- Ta3NbO10 (Pmm2), +1.5% uniaxial strain along [001]: PBE volume 12.8 Å^3/atom
- AuCu3-type Bi$_3$La: RPBE calculated energy gap 0.00 eV